{"compound": "La₂PtAuZn₄", "space_group": "Amm2", "method": "r²SCAN", "density of states within about 0.4 eV of the Fermi level [states/eV per atom]": 0.539}